Computed values

Q: What does HSE06 hybrid DFT give for the La_Hf-Nb_Hf associate in m-HfO2 (charge +1, spin 1/2, about C1 symmetry, nucleus: Nb with 7 O at 1.87 to 2.27 Å, part of the defect, 4.62 Å from the atom with the most spin) (remark: not checked against measurements; the sign means little, as η is near 1)?
A: The quadrupole coupling eQVzz/h of ⁹³Nb is 73.5 MHz and the field-gradient asymmetry η is 0.92.